Simulation summary

Crystal, System, Method, Remark, Binding energy offset of the hafnium 4f7/2 photoemission peak from the substrate's own peak [eV]
"aminated monoclinic HfO2(001), with 3.8 bridging NH2 and 3.8 bridging OH per nm²", "surface Hf atom (bonded to 5 O, and to O of the adsorbate; 1.4 Å below the adsorbate-free surface's top heavy atom) beside reacted CoCp(CO)2 (turned into C7H7CoNO2 (with NH2 from the slab, on Hf)), coverage 0.95 per nm²", PBEsol ΔSCF on r2SCAN+rVV10 geometries, "its lab check passed, but had no case like this; the surface is metastable, as it has a lower form; other products may be lower; less sure, as electrons probably drifted into a level that the hole pulls down; less sure for a transition metal in a compound", 0.00